Calculated properties

| Compound | System | Functional | Remark | Shortest W–C bond length [Å] | Length of the longest tungsten–carbon bond [Å] | z coordinate relative to the highest non-hydrogen atom of the slab without adsorbate [Å] |
|---|---|---|---|---|---|---|
| HfO2(001) (monoclinic, aminated, 3.8 bridging NH2 + 3.8 bridging OH per nm²) | W atom (in C6O6W; bonded to 6 C) of reacted W(CO)6 (turned into C6H2NO6W (with NH2 from the slab, on Hf)), coverage 0.95 per nm² | r2SCAN+rVV10 | the surface is metastable, as it has a lower form; other products may be lower | 2.00 | 2.25 | 2.6 |